DFT results

CsKPaCl6 in P-31c, no. 163 was studied in r2SCAN+rVV10, where its local magnetic moment on Pa equals 0.92 μ_B.
Within r²SCAN, MgCu3 in I4/mmm is found to have a closest Cu–Cu contact distance of 2.63 Å and a nearest-neighbour bond length d(Mg–Cu) of 2.63 Å.
Within r²SCAN, ScHf2Pt9 in P4/mmm, no. 123 (remark: metallic, and in good metals electrons carry most of the heat) is found to have a ratio of bulk to shear moduli (K/G) of 2.19, a longitudinal speed of sound of 4.54 km s⁻¹, a S-wave velocity VS of 2.42 km s⁻¹, a Debye-averaged speed of sound of 2.70 km s⁻¹, a Debye temperature TD of 319 K and a glass limit of κ_lat of 0.82 W m-1 K-1.
Within r2SCAN+rVV10 shifted to the HSE06 gap, Cs2KAgO2 in Pnnm, no. 58 is found to have a lowest photon energy with direct absorption coefficient α_dir ≥ 1 μm⁻¹ of 3.37 eV, a calculated absorption onset relative to the band gap of 0.27 eV, a lowest photon energy with direct absorption coefficient α_dir ≥ 10 μm⁻¹ of 4.31 eV, a direct absorption coefficient at 589 nm of 0.00 per μm and a limiting efficiency of a 0.5-micrometre-thick solar cell based on the direct absorption spectrum of 1.7 %.